Calculated properties

According to DFT-r2SCAN, ferroelectric orthorhombic zirconia (-1.2% uniaxial strain parallel to [100]) has a longest Zr bond length in the first coordination shell of 2.260 Å and a mean lateral strain ε_lat of 0.303 %.
At the DFT (LDA) level, HfZr3O8 [C222] shows a longest Zr bond length in the first coordination shell of 2.136 Å.